Computed values

r2SCAN+U predicts that CsKUCl6 in P-31c has a magnetic moment per atom of 0.22 μB/atom. r2SCAN+U gives Rb3BiPu2O9 in C2 a magnetic moment per atom of 0.00 μB/atom.